Simulation summary

[scalar-relativistic CCSD(T)] silver–tantalum neutral-atom pair in isolation, classical trajectories on the repulsive branch of the lowest potential curve found, at the stated c.m. energy (remark: not checked against measurements): momentum-transfer cross section (at 100 eV) = 5.06 Å², momentum-transfer cross section (at 300 eV) = 3.33 Å², momentum-transfer cross section (at 1000 eV) = 1.97 Å², momentum-transfer cross section (at 3000 eV) = 1.12 Å²
[r2SCAN+rVV10] amorphous Si3N4 with 4.3 NH2 and 4.3 NH per nm², reaction N-H* + SnCl4 → N-SnCl3* + HCl, 1.16 nm² cell (remark: not checked against measurements; its edge-sharing tetrahedra may be unusually reactive; one patch of a glass that a learned potential made; the slab has a lower form): reaction energy (from the separated reactants to the adsorbed products) = -0.88 eV, reaction energy (from the separated reactants to the separated products) = -0.47 eV, desorption energy of the gaseous product = 0.41 eV